Formula; Functional; Remark; Thermochemical reaction threshold ΔE(0 K) [eV]
gas-phase ion-pair formation e⁻ + ZnMe(OAc) → Zn(OAc)⁺ + CH3⁻ + e⁻; r2SCAN-D4//ωB97X-D3(BJ); not checked against measurements; 11.14
dipolar dissociation (DD) channel e⁻ + Co(CO)(NO)(PF3) → [NO]⁻ + [Co(CO)(PF3)]⁺ + e⁻ (gas phase); PBE0-D3(BJ)//ωB97X-D3(BJ); not checked against measurements; 8.47
gas-phase dissociative ionization e⁻ + GeH3(OtBu) → GeH2(OtBu) + H⁺ + 2 e⁻; r2SCAN-D4//ωB97X-D3(BJ); not checked against measurements; 16.95
the gas-phase dissociative ionization e⁻ + GeCl(OH)3 → Ge(OH)3 + Cl⁺ + 2 e⁻; PBE0-D3(BJ)//ωB97X-D3(BJ); not checked against measurements; 17.03
gas-phase dissociative attachment (e + Nb(OH)4 → OH⁻ + Nb(OH)3); PBE0-D3(BJ)//ωB97X-D3(BJ); "not checked against measurements; a ground state's spin is unsure"; 3.00
reaction ZrCl(OH)(g) + e⁻ → ZrCl(g) + OH⁺(g) + 2e⁻; B2GP-PLYP-D3(BJ)//ωB97X-D3(BJ); "not checked against measurements; a ground state's spin is unsure"; 18.71
gas-phase dissociative electron attachment e⁻ + CrO2Me2 → Cr(O)Me2⁻ + O; PBE0-D3(BJ)//ωB97X-D3(BJ); "not checked against measurements; the double hybrid and the other functionals disagree"; 3.10
the gas-phase dissociative electron attachment e⁻ + SiMe3(NHMe) → SiMe3⁻ + NHMe; CCSD(T)//ωB97X-D3(BJ); not checked against measurements; 3.46
dissociative electron attachment to gas-phase InF(OH)2 yielding F⁻ and In(OH)2; PBE0-D3(BJ)//ωB97X-D3(BJ); not checked against measurements; 1.19
electron-induced dipolar dissociation of gaseous TiHF2 into F⁻ and TiHF⁺; CCSD(T)//ωB97X-D3(BJ); not checked against measurements; 10.82
the gas-phase ion-pair formation e⁻ + BMe(OMe) → BMe⁺ + OCH3⁻ + e⁻; ωB97M-V//ωB97X-D3(BJ); not checked against measurements; 11.87
e + Mo(OH)4 → OH + Mo(OH)3+ + 2e (dissociative ionization, gas phase); ωB97M-V//ωB97X-D3(BJ); "not checked against measurements; a ground state's spin is unsure"; 11.09